First-principles data

At the r²SCAN level, NiCu6Al8 [Pm-3m] shows a bulk modulus of 133 GPa.

According to r²SCAN, Cu₂SrSi [Cmcm] has a bulk modulus of 73 GPa.

According to r²SCAN, Ga₂Fe₃Li₃Se₈ [P-4] has a bulk modulus of 45 GPa.

At the r²SCAN level, antiperovskite TlTi₃C shows a bulk modulus of 155 GPa.

According to r²SCAN, Hf5Zr3As2N8Te2 [P3m1] has a bulk modulus of 145 GPa.

At the r²SCAN level, Y2Zr6P9 [P-31m] shows a bulk modulus of 103 GPa.

According to r²SCAN, SnCu₂Cs₂S₄ [Fddd] has a bulk modulus of 15 GPa.

According to r²SCAN, Ta₂Mg₅Li₄O₁₂ [F222] has a bulk modulus of 140 GPa.

According to r2SCAN+U, Ti₅W₇O₅₂P₈ [P-1] has a bulk modulus of 56 GPa.

At the r2SCAN+rVV10 level, hexagonal Cu₃As [P6₃cm] shows a bulk modulus of 128 GPa.

According to r²SCAN, LiB₂PN₄ [I-42m] has a bulk modulus of 279 GPa.

According to r²SCAN, AlLuF₆ [R-3] has a bulk modulus of 14 GPa.

At the r²SCAN level, Zr5Tc4 [I-43m] shows a bulk modulus of 166 GPa.

According to r²SCAN, ReW₂Ca₂TlO₁₂ [C2/c] has a bulk modulus of 50 GPa.

According to r²SCAN, Au₄Ta₃Ti₆C₆ [R3m] has a bulk modulus of 200 GPa.

According to r²SCAN, Be₂VC₂ [P-3m1] has a bulk modulus of 238 GPa.

According to r²SCAN, ZrHf₂O₆ [Pca2₁] has a bulk modulus of 216 GPa.

At the r²SCAN level, Ga3Mo6N4 [P-6m2] shows a bulk modulus of 249 GPa.

At the r2SCAN+rVV10 level, Mg2Sc2Te5 [P63/mmc] shows a bulk modulus of 36 GPa.

At the r2SCAN+rVV10 level, SnCaTeO₆ [Pna2₁] shows a bulk modulus of 145 GPa.

According to r2SCAN+rVV10, AgSb₂Se₆ [P-31m] has a bulk modulus of 59 GPa.

According to r2SCAN+U, Mo₂Ba₃O₉ [R-3c] has a bulk modulus of 76 GPa.

According to r2SCAN+rVV10, Na₁₅SrO(CN₂)₇(OH) [Cm] has a bulk modulus of 48 GPa.

According to r2SCAN+rVV10, SrSnGe [Pnma] has a bulk modulus of 29 GPa.